First-principles data

Compound & Space group & Method & Remark & Electronic DOS in a window of about ±0.2 eV centered on the Fermi energy [states/eV per atom] \\
\hline
Ti$_{3}$Mo intermetallic & Cmmm & r2SCAN+D3(BJ)-ATM & - & 1.361 \\
D022 VNi$_{3}$ & - & PBEsol & doubtful: the average over energy may be far from the value at the Fermi level itself, and can even change the other way & 0.661 \\